{"formula": "Cu2 Ni1", "sg": "P-3m1, No. 164", "xc": "r2SCAN meta-GGA", "calculated band gap E_g [eV]": 0.00}
{"formula": "C14H10FNO2", "sg": "P-1, No. 2", "xc": "HSE06 hybrid DFT", "calculated band gap E_g [eV]": 3.25}
{"formula": "Te5 Ti1", "sg": "Cmcm, No. 63", "xc": "HSE06 hybrid DFT", "calculated band gap E_g [eV]": 0.00}
{"formula": "Ag1 C2 Lu1 O6", "sg": "C2/c, No. 15", "xc": "HSE06 hybrid DFT", "calculated band gap E_g [eV]": 4.90}
{"formula": "sodium hydrogen difluoride", "sg": "R-3m, No. 166", "xc": "HSE06 hybrid DFT", "calculated band gap E_g [eV]": 9.22}
{"formula": "Pd1 Te5", "sg": "P2/m, No. 10", "xc": "HSE06 hybrid DFT", "calculated band gap E_g [eV]": 0.00}
{"formula": "At2 Cl1 Gd1", "sg": "C2/m, No. 12", "xc": "HSE06 hybrid DFT", "calculated band gap E_g [eV]": 3.20}
{"formula": "Fe2 Nb1 O24 P6 V3", "sg": "P1, No. 1", "xc": "HSE06 hybrid DFT", "calculated band gap E_g [eV]": 2.56}